Simulation summary

Within r2SCAN, the Zn-In compound ZnIn₂ (#140) is found to have a NN Zn–Zn separation of 2.62 angstrom and a shortest Zn–In bond length of 2.99 angstrom.
Within r2SCAN, Co₂Y₂Ge₂C (#12) is found to have a formation energy per atom of -0.62 eV per atom.
Within HSE06, LaCsTeCl₂ (#63) is found to have a theoretical direct gap Eg^dir of 1.88 eV, a theoretical energy gap including spin-orbit interaction of 1.58 eV and a theoretical minimum direct band gap with spin-orbit coupling of 1.58 eV.
ruthenium trioxide (#182) was studied in r2SCAN, where its principal component of the electric field gradient at the ruthenium site equals 0.58 ×10²¹ V/m², its ηQ(Ru) equals 0.00, its magnitude of e²qQ/h at the Ru site equals 6.43 MHz, its max. NQR freq. (Ru) equals 1.93 MHz, its principal component of the electric field gradient at the oxygen site equals 4.30 ×10²¹ V/m² and its ηQ(O) equals 0.06.
Within r2SCAN+rVV10, Cd(C₂H₆OS)₂(SCN)₂ (#2) is found to have an average Bader volume per N atom of 19.3 Å^3, an average Bader volume per H atom of 5.9 Å^3, an average Bader volume per Cd atom of 15.1 Å^3, an average Bader volume per C atom of 10.8 Å^3, an average Bader volume per O atom of 16.4 Å^3 and an average Bader volume per S atom of 23.4 Å^3.
Within r2SCAN, the Sr-La-Sn compound SrLa₂Sn₉ (#123) is found to have a formation energy per atom of -0.50 eV per atom.
the Ti-Nb-Au-Ga compound TiNbAuGa (#47) was studied in r2SCAN, where its cell volume per atom equals 16.5 A^3/atom.
the Ta-Nb-Ir compound Ta₄NbIr₅ (#123) was studied in r2SCAN, where its real part of the dielectric constant at a wavelength of 633 nm equals 14 and its imaginary permittivity ε″ at 633 nm equals 15.
Within r2SCAN, SrPd2Cu3 (P6/mmm) is found to have a real part of the dielectric constant at a wavelength of 633 nm of -5.3 and an imaginary permittivity ε″ at 633 nm of 12.
Within r2SCAN+rVV10, Ba2SeS6 (P-1) is found to have an elastic tensor component C44 of 12.9 GPa, an elastic tensor component C55 of 12.7 GPa, an elastic tensor component C66 of 10.8 GPa, an elastic tensor component C14 of 0.1 GPa, an elastic tensor component C15 of 2.2 GPa and an elastic tensor component C16 of 1.9 GPa.
Within r2SCAN, La6AgAu3 (P21/m) is found to have a number of 5d electrons per gold atom in filled states of 9.5 and a gold 5d band centre (filled states only, Fermi level at zero) of -5.02 eV.
Within r2SCAN, the calcium palladium nitride Ca₈PdN₄ (#216) is found to have an average Bader volume per Ca atom of 16.0 Å^3, an average Bader volume per Pd atom of 50.1 Å^3 and an average Bader volume per N atom of 23.6 Å^3.
Cu3GeO2(PO4)2 (P21/m) was studied in r2SCAN, where its number of 3d electrons per copper atom in filled states equals 9.2, its centre of gravity of the occupied Cu 3d states with respect to the top of the valence band equals -1.83 eV, its number of 4s electrons per germanium atom in filled states equals 0.5, its centre of gravity of the occupied Ge 4s states with respect to the top of the valence band equals -8.99 eV, its number of 4p electrons per germanium atom in filled states equals 1.0 and its centre of gravity of the occupied Ge 4p states with respect to the top of the valence band equals -5.79 eV.
Within r2SCAN+rVV10, C₁₂H₁₂N₂S₂ (#4) is found to have a mean Bader charge on carbon atoms of 0.10 e, a mean Bader charge on hydrogen atoms of 0.07 e, a mean Bader charge on nitrogen atoms of -1.26 e and a mean Bader charge on sulfur atoms of 0.28 e.
Within r2SCAN, the barium gallium germanide BaGa₄Ge₃ (#123) is found to have a width of the hyperbolic region of 0.00 eV and a mean ε2 over 800–2500 nm (interband only, no Drude term) of 34.
rhenium nitride tetrachloride (#79) was studied in r2SCAN+rVV10, where its theoretical minimum direct band gap with spin-orbit coupling equals 1.33 eV.
Y2Ni8P (Amm2) was studied in r2SCAN, where its mean Bader charge on yttrium atoms equals 1.74 e, its mean Bader charge on nickel atoms equals -0.34 e and its mean Bader charge on phosphorus atoms equals -0.75 e.
Sr2BiOsO6 (C2/m) was studied in r2SCAN shifted to the HSE06 gap, where its theoretical absorption onset relative to the band gap equals 0.26 eV, its direct absorption onset at α = 10 μm⁻¹ equals 2.45 eV, its absorption coefficient at 589 nm from direct transitions equals 0.00 per μm and its ideal solar cell efficiency for a 0.5 μm thick absorber with direct absorption only equals 14.5 %.
Gd₂ZnS₂O₁₄Te₂ (#2) was studied in r2SCAN, where its number of 2p electrons per oxygen atom in filled states equals 4.9 and its centre of gravity of the occupied O 2p states with respect to the top of the valence band equals -2.82 eV.
Within r2SCAN with spin–orbit coupling, Cd₂BrCl₃ (#6) is found to have a valence-band spin splitting Δv of 15 meV, a valence-band spin-splitting coefficient α of 0.34 eV Å, a spin splitting ΔCB of 0.00 meV and a SOC-induced spin-splitting parameter α (conduction band) of 0.07 eV Å.
Within r2SCAN, Ti4CBi2 (Pbam) is found to have an average Bader volume per Ti atom of 12.1 Å^3, an average Bader volume per C atom of 16.0 Å^3 and an average Bader volume per Bi atom of 32.7 Å^3.
Within r2SCAN+rVV10, the rubidium sodium silver bromide RbNa₂AgBr₄ (#63) is found to have a number of 4p electrons per rubidium atom in filled states of 6.0, a centre of gravity of the occupied Rb 4p states with respect to the top of the valence band of -9.63 eV, a number of 4d electrons per silver atom in filled states of 9.9, a centre of gravity of the occupied Ag 4d states with respect to the top of the valence band of -2.10 eV, a number of 4p electrons per bromine atom in filled states of 5.7 and a centre of gravity of the occupied Br 4p states with respect to the top of the valence band of -1.57 eV.
RbSiH (P21/m) was studied in r2SCAN+rVV10, where its shortest Si–H bond length equals 1.54 angstrom and its shortest Rb–H bond length equals 2.71 angstrom.
the strontium hafnium nitride SrHfN₂ (#122) was studied in r2SCAN, where its mean Bader charge on strontium atoms equals 1.49 e, its mean Bader charge on hafnium atoms equals 2.25 e and its mean Bader charge on nitrogen atoms equals -1.87 e.